Calculated properties

Task: estimate the r²SCAN+rVV10 result for a gain peak (mostly the symmetric C-O stretch of O bonded to C and Hf) in the infrared difference spectrum (after less before, reacting groups only, field normal to the surface, 20 cm-1 line width) of the step OH* + CF3COOH → O2CCF3* + H2O on HfO2(-111) (monoclinic, hydroxylated, terminal OH 2.3/nm², bridging OH 2.3/nm²) (in-plane cell area of 1.3 nm²) (remark: such values missed their lab check in r2SCAN+rVV10; the product may have lower forms).
Answer: harmonic vibrational frequency 1462 cm⁻¹

Task: estimate the r²SCAN+rVV10 result for the band of the symmetric Si-H stretch of SiH2 bonded to Cl and Ge (one mode per cell) at the reacting site after the step SiH2Cl2(g) → SiH2Cl* + Cl* (at the two atoms of one dimer (bare Si and bare Ge)) on otherwise H-passivated Si(001)-(2×1) surface (in-plane cell area of 2.4 nm²) (remark: the product may have lower forms).
Answer: harmonic vibrational frequency 2197 cm⁻¹, Morse-corrected vibrational frequency 2118 cm⁻¹ and harmonic vibrational frequency upon H-to-D isotopic substitution 1571 cm⁻¹

Q: What does rev-vdW-DF2 give for the band of the symmetric N-C stretch of CH3 bonded to N (mixed with the rock of CH3 bonded to N; 2 modes per cell) at the reacting site before the step O-Hf(C5H5)(NMe2)2* → O-HfH(C5H5)(NMe2)* + MeN=CH2 (earlier: HfCp(NMe2)3 binds at O-H and loses NMe2 as HNMe2) on α-cristobalite SiO2(101) slab bearing 4.9 single silanols (≡Si-OH) per square nanometer of surface (in-plane cell area of 1.6 nm²) (remark: such values missed their lab check in r2SCAN+rVV10)?
A: The harmonic band position averaged over modes with intensities as weights is 921 cm⁻¹.

Task: estimate the r²SCAN+rVV10 result for the band of the scissor of NH2 bonded to Si (2 modes per cell) at the reacting site before the step N-H* + SiMe2(NMe2)2 → N-SiMe2(NMe2)* + HNMe2 on β-Si3N4(0001) with surface densities of 6.0 nm⁻² for NH2 and 6.0 nm⁻² for NH (in-plane cell area of 1.5 nm²) (remark: such values missed their lab check in r2SCAN+rVV10).
Answer: harmonic band position averaged over modes with intensities as weights 1529 cm⁻¹ and harmonic vibrational frequency upon H-to-D isotopic substitution 1147 cm⁻¹

Task: estimate the ωB97X-D3(BJ) result for gaseous Sc(SH)⁺ (doublet, cation of: (sulfanyl)scandium).
Answer: harmonic frequency 1 of 3 (lowest to highest) 430 cm⁻¹, harmonic frequency 2 of 3 (lowest to highest) 469 cm⁻¹ and harmonic frequency 3 of 3 (lowest to highest) 2702 cm⁻¹

Q: What does GGA-PBEsol give for the band of the symmetric Si-H stretch of SiH3 bonded to O (one mode per cell) at the reacting site after the step O-H* + SiH3(NSi2H6) → O-SiH3* + disilazane on hydroxylated α-Al2O3(0001) surface with 15.3 bridging OH groups per nm² (in-plane cell area of 1.4 nm²) (remark: such values missed their lab check in r2SCAN+rVV10; the product may have lower forms)?
A: The harmonic vibrational frequency is 2128 cm⁻¹.

Q: What does r²SCAN give for Si on Ge's site next to interstitial H in diamond-cubic Ge (space group Fd-3m) (at the measured lattice, charge -1, C3v symmetry, local vibrational mode: the 2nd highest of 3, a bend or wag of H across its bond to Si, 2-fold degenerate) (remark: the cell may be too small)?
A: The harmonic frequency is 819 cm⁻¹, the harmonic mode frequency ω (64-site supercell, Brillouin zone sampled at one point) is 835 cm⁻¹ and the harmonic LVM frequency ω after D-for-H substitution at the defect is 585 cm⁻¹.

Task: estimate the r²SCAN result for a Ti–C defect pair (Ti_Si–C_i) in 4H-SiC (4H polytype, charge -2, Cs symmetry, local vibrational mode: the highest of 2, mainly a stretch of C-C).
Answer: harmonic frequency 1356 cm⁻¹, ω_harm (¹²C → ¹³C at the defect's C) 1332 cm⁻¹ and harmonic wavenumber for ¹²C → ¹³C substitution at a site 1.46 Å from the C atom of the defect 1332 cm⁻¹